Simulation summary

monoclinic Ta$_{2}$AlLuSe$_{8}$ (Cm) / PBE / mean distance between the aluminum site and the 5 closest atoms: 2.487 angstrom
monoclinic Al$_{2}$Cd$_{3}$SiO$_{8}$ (Cm) / LDA / mean distance between the aluminum site and the 5 closest atoms: 1.857 angstrom
monoclinic Al$_{4}$ScLuO$_{8}$ (C2/m) / PBEsol / mean distance between the aluminum site and the 5 closest atoms: 1.915 angstrom